Computed values

| crystal | space group | system | functional | remark | result |
|---|---|---|---|---|---|
| Hf₂CSe MAX phase | - | neutral missing hafnium atom (VHf), 32-atom host supercell | r²SCAN | - | density of states within about 0.4 eV of the Fermi level 0.212 states/eV per atom |
| rhombohedral MgZn₄S₄Te | R3m | arsenic substitutional on sulfur (AsS) (site 3 of 4), 1 out of 16 | r²SCAN | doubtful | net spin moment of the cell 0.344 μB; largest spin moment on one atom 0.036 μB |
| monoclinic Ag₃SiF₇ | Cm | - | r²SCAN | doubtful | computed widest gap near the Fermi level 1.496 eV |
| orthorhombic Ti₄GeN₂ | Cmcm | zirconium substitutional on titanium (ZrTi) (14-fold site), 1 out of 24 | r²SCAN | - | density of states within about 0.4 eV of the Fermi level 0.473 states/eV per atom |